Computed values

| formula | symmetry | case | method | remark | result | experiment |
|---|---|---|---|---|---|---|
| tetragonal lanthanum oxide chloride | P4/nmm | - | r2SCAN+D4 | doubtful | directional harmonic mean hole mass ⟨1/m_h*⟩⁻¹ 1.626 m0 | - |
| YCuO2 | R-3m | on the lattice of LaCuO2 | GGA-PBEsol | - | directional harmonic mean hole mass ⟨1/m_h*⟩⁻¹ 1.660 m0 | - |
| B1 barium monosulfide | - | - | revPBE | - | directional harmonic mean hole mass ⟨1/m_h*⟩⁻¹ 0.604 m0 | - |
| AlBN2 | P-4m2 | - | optB88-vdW | doubtful | directional harmonic mean hole mass ⟨1/m_h*⟩⁻¹ 0.732 m0 | - |
| NaN3 | R-3m | +1% uniaxial strain along [0001] | mBJ | - | directional harmonic mean hole mass ⟨1/m_h*⟩⁻¹ 2.984 m0 | - |
| tetragonal AlB2N2P | I-4m2 | - | r²SCAN | - | directional harmonic mean hole mass ⟨1/m_h*⟩⁻¹ 0.394 m0 | - |
| HfSiC2 | R3m | - | GGA-PBE | doubtful | directional harmonic mean hole mass ⟨1/m_h*⟩⁻¹ 1.294 m0 | - |
| 3C-SiC | F-43m | - | mBJ | - | directional harmonic mean hole mass ⟨1/m_h*⟩⁻¹ 0.509 m0 | hole mass = 0.45 m_e (3C) |
| tetragonal AgAl2CuS4 | I-4 | - | LDA | - | directional harmonic mean hole mass ⟨1/m_h*⟩⁻¹ 0.704 m0; Voigt–Reuss–Hill shear modulus 29.84 GPa; E_VRH 80.65 GPa; highest Gamma-point phonon wavenumber of the calculated cell 457.2 1/cm; mixing energy relative to CuAlS2 and AgAlS2 in the I-42d structure 9.304 meV/atom; Poisson's ratio from the Hill-averaged bulk and shear moduli 0.351 | - |
| hexagonal lanthanum oxysulphide | P-3m1 | - | GGA-PBEsol | - | directional harmonic mean hole mass ⟨1/m_h*⟩⁻¹ 1.545 m0; Voigt–Reuss–Hill shear modulus 53.43 GPa; E_VRH 137.6 GPa; elastic tensor component C11 174.8 GPa; elastic tensor component C12 81.92 GPa | - |
| frankdicksonite (barium difluoride) | - | at 7.5 GPa | GGA-PBEsol | doubtful | directional harmonic mean hole mass ⟨1/m_h*⟩⁻¹ 3.081 m0 | - |
| cubic BAs | F-43m | at 3 GPa | GFN1-xTB (tight binding) | - | directional harmonic mean hole mass ⟨1/m_h*⟩⁻¹ 0.203 m0 | - |
| tetragonal BeS2Zn | P-4m2 | -3.6% uniaxial strain along [001] | LDA (VWN) | - | directional harmonic mean hole mass ⟨1/m_h*⟩⁻¹ 0.424 m0 | - |
| tetragonal Ca2N2Zn | I4/mmm | +1.6% biaxial strain in the (001) plane | GLLB-SC | - | directional harmonic mean hole mass ⟨1/m_h*⟩⁻¹ 0.794 m0 | - |
| NaCl-type calcium monoselenide | - | +1.5% uniaxial strain along [001] | GLLB-SC | - | directional harmonic mean hole mass ⟨1/m_h*⟩⁻¹ 0.481 m0 | - |
| tetragonal C2SiTi | P-4m2 | on the lattice of GeSiC2 | AM05 | - | directional harmonic mean hole mass ⟨1/m_h*⟩⁻¹ 1.154 m0 | - |